compound	symmetry	functional	result	measured
Mn3O(CN2)2	R3m	r²SCAN	mass per unit volume 3.72 g/cc; energy of cohesion 5.28 eV/atom	-
CuBr (copper(I) bromide)	P-43m	r2SCAN+D4	mass per unit volume 5.86 g/cc	CuBr (zincblende, F-43m): density 5.17 g/cm³
GdMnO3 (gadolinium manganite)	Pnma	r2SCAN+U	mass per unit volume 7.41 g/cc; decomposition energy (negative if stable) -60 meV/atom	-
CrFeNi2	P42/mmc	r²SCAN	mass per unit volume 8.20 g/cc; energy of cohesion 4.36 eV/atom; D(E_F) 0.805 per eV per atom	-
KRhO3	Pm-3m	r²SCAN	mass per unit volume 5.26 g/cc; energy of cohesion 3.93 eV/atom; D(E_F) 0.28 per eV per atom	-
CsTl2I4	I4/mmm	r2SCAN+rVV10	mass per unit volume 5.43 g/cc; decomposition energy (negative if stable) 35 meV/atom; energy of cohesion 2.52 eV/atom	-
AgCrSe2	R3m	r²SCAN	mass per unit volume 6.23 g/cc; energy of cohesion 3.43 eV/atom	-
Cs5Nb2S4Cl9	Immm	r2SCAN+rVV10	mass per unit volume 3.58 g/cc; decomposition energy (negative if stable) -5 meV/atom; energy of cohesion 3.92 eV/atom	-
TiCCl4F4	P-1	r2SCAN+rVV10	mass per unit volume 2.47 g/cc; decomposition energy (negative if stable) 43 meV/atom	-
ZnAl2SnN4	I-42m	r²SCAN	mass per unit volume 5.16 g/cc; energy of cohesion 4.71 eV/atom	-
LaTiTaO6	C2	r²SCAN	mass per unit volume 6.49 g/cc; decomposition energy (negative if stable) 16 meV/atom; energy of cohesion 7.20 eV/atom	-
Ca3BN3	Cmcm	r²SCAN	mass per unit volume 3.05 g/cc; decomposition energy (negative if stable) 177 meV/atom; energy of cohesion 4.92 eV/atom	-